{"compound": "silicon carbodiimide nitride", "space_group": "Aea2", "system": "S dopant on a N site, 8b site, CN = 1 (C), d_avg = 1.21 Å", "method": "r2SCAN with HSE06 band edges", "remark": "the carriers may be the host's own; a charge may not be stable; the host's gap may be too narrow; this method missed its lab check", "transition level above valence band (-1/-2) [eV]": 4.96, "transition level below conduction band (-1/-2) [eV]": 0.82}
{"compound": "InAl3As4", "space_group": "P-43m", "system": "interstitial F, an ordered alloy", "method": "DD-RSH-CAM", "remark": "a lower state may be missing; this method missed its lab check", "transition level above valence band (+1/-1) [eV]": 0.37, "transition level below conduction band (+1/-1) [eV]": 1.88}
{"compound": "Zn4SeS3", "space_group": "P-43m", "system": "Na on Zn's site, an ordered alloy", "method": "DD-RSH-CAM", "remark": "a lower state may be missing; this method missed its lab check", "transition level above valence band (+1/-1) [eV]": 0.59, "transition level below conduction band (+1/-1) [eV]": 3.12}
{"compound": "wurtzite ZnO", "space_group": "P63mc", "system": "Sn on Zn's site next to interstitial H, net spin 1 μB at charge +2 and 0 μB at charge +1", "method": "HISS", "remark": "one charge is never the lowest (negative U); the pair isn't bound at some charges; this method missed its lab check", "transition level above valence band (+2/+1) [eV]": 1.45, "transition level below conduction band (+2/+1) [eV]": 2.01}
{"compound": "ferroelectric orthorhombic hafnium oxide", "system": "pair made of a C dopant on an O site and a La dopant on a Hf site, energetically preferred configuration in each charge state", "method": "DD-r2SCAN", "remark": "not checked against measurements", "transition level above valence band (+1/0) [eV]": 3.51, "pressure coefficient of the transition level's height above the valence band (+1/0) [meV/GPa]": 5, "pressure coefficient of the transition level's depth below the conduction band (+1/0) [meV/GPa]": 7}
{"compound": "ordered In0.25Al0.75P", "space_group": "P-43m", "system": "Re dopant on an Al site, ordered phase of the alloy", "method": "HSE06 hybrid DFT", "remark": "spin-orbit coupling matters here, and is left out; less sure for a partly filled d or f shell; the host's gap may be too narrow", "transition level above valence band (+1/0) [eV]": 0.93, "transition level below conduction band (+1/0) [eV]": 1.47, "transition level above valence band (0/-1) [eV]": 2.05, "transition level below conduction band (0/-1) [eV]": 0.35}
{"compound": "diamond cubic silicon", "space_group": "Fd-3m", "system": "pair made of substitutional As and substitutional Te, energetically preferred configuration in each charge state", "method": "DD-r2SCAN", "remark": "the pair may not be bound", "transition level above valence band (+2/+1) [eV]": 0.07, "pressure coefficient of the transition level's height above the valence band (+2/+1) [meV/GPa]": -13, "pressure coefficient of the transition level's depth below the conduction band (+2/+1) [meV/GPa]": -4}
{"compound": "rhombohedral bismuth telluride", "space_group": "R-3m", "system": "Nb dopant on a Bi site", "method": "DD-RSH-CAM", "remark": "spin-orbit coupling matters here, and is left out; less sure for a partly filled d or f shell; a charge may not be stable; this method missed its lab check", "transition level above valence band (+2/+1) [eV]": 0.11, "transition level below conduction band (+2/+1) [eV]": 0.59, "transition level above valence band (+1/0) [eV]": 0.26, "transition level below conduction band (+1/0) [eV]": 0.44, "transition level above valence band (0/-1) [eV]": 0.66, "transition level below conduction band (0/-1) [eV]": 0.04}
{"compound": "galena (PbS)", "space_group": "Fm-3m", "system": "interstitial Ru", "method": "r2SCAN+rVV10 with HSE06 band edges", "remark": "a lower state may be missing; spin-orbit coupling matters here, and is left out; less sure for a partly filled d or f shell; this method missed its lab check", "transition level above valence band (+2/0) [eV]": 0.39, "transition level below conduction band (+2/0) [eV]": 0.41}
{"compound": "4H-silicon carbide", "system": "pair made of a Ge dopant on a Si site and a S dopant on a C site, C(h) and Si(h) sites, M = 1 μB (q = +1) and 0 μB (q = 0)", "method": "DD-r2SCAN", "remark": "the pair isn't bound at some charges", "transition level above valence band (+1/0) [eV]": 2.95, "transition level below conduction band (+1/0) [eV]": 0.55}
{"compound": "ferroelectric lithium tantalate", "system": "Pt interstitial", "method": "G0W0 from r2SCAN + r2SCAN relaxation energies", "remark": "a lower state may be missing; spin-orbit coupling matters here, and is left out; less sure for a partly filled d or f shell; an unsure finite-size correction; the host's gap is unsure; the guest may have taken a host atom's site; not converged with the cell's size; not checked against measurements", "transition level above valence band (+4/+2) [eV]": 3.24}
{"compound": "Mg3CdTe4", "space_group": "P-43m", "system": "interstitial Ta, an ordered alloy", "method": "DD-RSH-CAM", "remark": "a lower state may be missing; spin-orbit coupling matters here, and is left out; less sure for a partly filled d or f shell; this method missed its lab check", "transition level above valence band (+3/+2) [eV]": 0.37, "transition level below conduction band (+3/+2) [eV]": 2.98, "transition level above valence band (+2/+1) [eV]": 2.27, "transition level below conduction band (+2/+1) [eV]": 1.09, "transition level above valence band (+1/-1) [eV]": 2.91, "transition level below conduction band (+1/-1) [eV]": 0.45}
{"compound": "rhombohedral YOF", "space_group": "R-3m", "system": "Ir on Y's site", "method": "G0W0 from r2SCAN + r2SCAN relaxation energies", "remark": "spin-orbit coupling matters here, and is left out; less sure for a partly filled d or f shell; the host's gap may be too narrow; not converged with the cell's size; not checked against measurements", "transition level above valence band (-1/-2) [eV]": 4.33}
{"compound": "alpha-alumina", "space_group": "R-3c", "system": "Ag interstitial, total magnetization (μB): 0 for q = +1, 1 for q = 0", "method": "DD-r2SCAN", "remark": "the same atoms are lower as another defect; one charge is never the lowest (negative U)", "transition level above valence band (+1/0) [eV]": 7.99, "transition level below conduction band (+1/0) [eV]": 2.15}
{"compound": "excess Al atom in non-crystalline As2Se3", "system": "lowest-energy site per supercell, averaged over supercells", "method": "r2SCAN meta-GGA", "remark": "not checked against measurements; a learned potential made the glass; the guest binds to a flaw of the glass in some cells; a charge between them is left out, as it didn't stay on the guest", "transition level above valence band (+3/+1) [eV]": 0.02}
{"compound": "zirconium silicate", "space_group": "I41/amd", "system": "Au interstitial", "method": "DD-RSH-CAM", "remark": "a lower state may be missing; spin-orbit coupling matters here, and is left out; the carriers may be the host's own; less sure for a partly filled d or f shell; this method missed its lab check", "transition level above valence band (+3/+2) [eV]": 2.09, "transition level below conduction band (+3/+2) [eV]": 5.91, "transition level above valence band (+2/+1) [eV]": 2.62, "transition level below conduction band (+2/+1) [eV]": 5.38}
{"compound": "O adatom on free-standing monolayer SnO", "method": "rev-vdW-DF2", "remark": "the adatom has sunk in, nearly as a split interstitial; one charge is never the lowest in HSE06 (negative U); such values missed their lab check", "transition level above valence band (0/-1) [eV]": 2.21, "transition level below conduction band (0/-1) [eV]": 0.83, "transition level relative to the vacuum level (0/-1) [eV]": -3.37}
{"compound": "AlSb", "space_group": "F-43m", "system": "K on Al's site", "method": "DD-RSH-CAM", "remark": "spin-orbit coupling matters here, and is left out", "transition level above valence band (-1/-2) [eV]": 1.00, "transition level below conduction band (-1/-2) [eV]": 0.79}
{"compound": "zinc blende gallium phosphide", "system": "H interstitial, total magnetic moment 0 μB for q = +1 and 1 μB for q = 0, metastable configuration at q = +1", "method": "DD-r2SCAN", "remark": "one charge is never the lowest (negative U)", "transition level above valence band (+1/0) [eV]": 1.15, "transition level below conduction band (+1/0) [eV]": 1.20}
{"compound": "zinc blende indium antimonide", "system": "Ir dopant on an In site", "method": "HSE06 hybrid DFT", "remark": "an unsure finite-size correction; spin-orbit coupling matters here, and is left out; less sure for a partly filled d or f shell; this method missed its lab check", "transition level above valence band (+1/0) [eV]": 0.12, "transition level below conduction band (+1/0) [eV]": 0.24}
{"compound": "wurtzite GaN", "space_group": "P63mc", "system": "Ca on Ga's site next to Cd on Ga's site, net spin 1 μB at charge +1 and 0 μB at charge 0", "method": "DD-r2SCAN", "remark": "the spin is unsure; may be a broken-symmetry spin state", "transition level above valence band (+1/0) [eV]": 0.26, "transition level below conduction band (+1/0) [eV]": 3.43}
{"compound": "an extra Mo atom in amorphous As2Se3", "system": "mean over cells' lowest sites", "method": "DD-PBE0 on r2SCAN geometries", "remark": "not checked against measurements; a learned potential made the glass; the guest binds to a flaw of the glass in some cells; inside a band", "transition level above valence band (+5/+4) [eV]": -0.26, "transition level above valence band (+4/+2) [eV]": -0.04}
{"compound": "bixbyite In2O3", "space_group": "Ia-3", "system": "interstitial N, net spin 1 μB at charge +4 and 0 μB at charge +3, in a metastable form at charge +3", "method": "r2SCAN meta-GGA", "remark": "the same atoms are lower as another defect; one charge would lose its carrier to a band; the host itself traps this carrier about as well; this method missed its lab check", "transition level above valence band (+4/+3) [eV]": -0.40, "transition level below conduction band (+4/+3) [eV]": 2.07}
{"compound": "wurtzite AlN", "space_group": "P63mc", "system": "Ca on Al's site next to interstitial H, in its lowest form at each charge", "method": "r2SCAN meta-GGA", "remark": "the pair may not be bound; not checked against measurements", "transition level above valence band (0/-2) [eV]": 3.55, "pressure coefficient of the transition level's height above the valence band (0/-2) [meV/GPa]": 8, "pressure coefficient of the transition level's depth below the conduction band (0/-2) [meV/GPa]": 34}